DFT results

crystal, space group, case, theory, mean atomic volume [Å³/atom]
Ni2PAs, "C2/m, no. 12", "(100) biaxial strain, ε = +1.6%", SevenNet-l3i5 (machine-learned potential), 13.6
MnCu2S3O9, "P-1, no. 2", -, PBE+U, 15.4